Simulation summary

PdAu2Zn6 intermetallic (No. 12) | r2SCAN | unscreened Drude plasma frequency ħω_p 7.07 eV | minimum principal-axis bare plasma energy ħω_p,min 5.79 eV | energy of the lowest-lying plasmon 11.64 eV | negative of the ratio of the real to the imaginary part of the permittivity at 633 nm 0.58 | solar absorptance of an opaque sample 27 % | luminous transmittance of a 10 nm thick film 19 %
EuLiAsS3 (No. 14) | r2SCAN | ρλ product along the least favorable axis 899 ×10⁻¹⁶ Ω m² | spin polarization of the current -11 %
Nb6Mo intermetallic (No. 12) | r2SCAN | mean Bader effective charge QB of Nb 0.12 e | mean Bader effective charge QB of Mo -0.69 e
ScAg2Bi intermetallic (No. 123) | r2SCAN | EFG tensor eigenvalue Vzz for Bi 83.6 ×10²¹ V/m² | EFG asymmetry parameter η at the Bi site 0.00 | abs(CQ) for Bi 853 MHz | frequency of the uppermost Bi NQR line 142 MHz
LaPdPt2Al2 intermetallic (No. 164) | r2SCAN | colour parameter L* 83 | a* -3 | b* 9 | C*ab 9
TaO3H (No. 1) | r2SCAN | calculated energy band gap 3.25 eV; vs measured: TaO3H (phase not stated): optical gap 4.7 eV (powder, described as N-doped, UV-vis diffuse reflectance)
Y2AuGa3 intermetallic (No. 156) | r2SCAN | closest Au–Ga contact distance 2.61 angstrom | Ga–Ga nearest-neighbor distance 2.65 angstrom | closest Y–Au contact distance 2.96 angstrom | closest Y–Ga contact distance 2.98 angstrom
Zr2Pd2InBi intermetallic (No. 122) | r2SCAN | shear modulus μ 52.7 GPa | modulus of elasticity 138 GPa | Poisson's ratio σ 0.31 | D_calc 9.02 g/cc | bulk modulus 118 GPa | A^U 0.08